First-principles data

hexagonal FeIn₂Ga₂O₆N (P6₃mc, no. 186)
functional: r2SCAN+U
largest atomic moment: 3.69 μB
magnetisation: 0.00 T
lead of parallel spins over the best other order: -354 meV per magnetic atom

tetragonal TaMn₃Pd₁₂ (P4/mmm, no. 123)
functional: r²SCAN
remark: the magnetic order is undecided
largest atomic moment: 4.21 μB
magnetisation: 0.69 T
size of the spin polarisation at Fermi level: 40 %
lead of parallel spins over the best other order: 3 meV per magnetic atom

trigonal V₂Mn₃Ga (P3̄m1, no. 164)
functional: r²SCAN
largest atomic moment: 3.07 μB
magnetisation: 0.62 T
size of the spin polarisation at Fermi level: 0.00 %

Cu2NiWO5 (P21/m)
functional: r2SCAN+U
largest atomic moment: 1.70 μB
magnetisation: 0.00 T
lead of parallel spins over the best other order: -5 meV per magnetic atom

rhombohedral ZnMnO₂ (R3̄m, no. 166)
functional: r2SCAN+U
largest atomic moment: 4.24 μB
magnetisation: 0.00 T
lead of parallel spins over the best other order: -36 meV per magnetic atom

triclinic Gd₂Cr₃S₁₂ (P1̄, no. 2)
functional: r²SCAN
largest atomic moment: 6.97 μB
magnetisation: 0.00 T
lead of parallel spins over the best other order: -13 meV per magnetic atom

monoclinic Fe₅V₄O₁₅ (C2/c, no. 15)
functional: r2SCAN+U
largest atomic moment: 3.94 μB
magnetisation: 0.00 T
lead of parallel spins over the best other order: -53 meV per magnetic atom

orthorhombic ZrTiVO₆ (Pmn2₁, no. 31)
functional: r2SCAN+U
remark: the magnetic order is undecided
largest atomic moment: 0.78 μB
magnetisation: 0.12 T
lead of parallel spins over the best other order: 0.0 meV per magnetic atom

rhombohedral CrAgIn₈ (R3̄m, no. 166)
functional: r²SCAN
remark: the magnetic order is undecided
largest atomic moment: 3.40 μB
magnetisation: 0.00 T
size of the spin polarisation at Fermi level: 0.00 %

hexagonal Hf₃O₅ (P6₃/mmc, no. 194)
functional: r²SCAN
largest atomic moment: 0.11 μB
magnetisation: 0.00 T
size of the spin polarisation at Fermi level: 0.00 %

trigonal Co₁₅Ni₂Pd (P3̄1m, no. 162)
functional: r²SCAN
largest atomic moment: 2.06 μB
magnetisation: 1.73 T
size of the spin polarisation at Fermi level: 67 %
lead of parallel spins over the best other order: 53 meV per magnetic atom

orthorhombic Li₂Mn₂GeO₅ (Imm2, no. 44)
functional: r²SCAN
largest atomic moment: 3.75 μB
magnetisation: 0.00 T
lead of parallel spins over the best other order: -240 meV per magnetic atom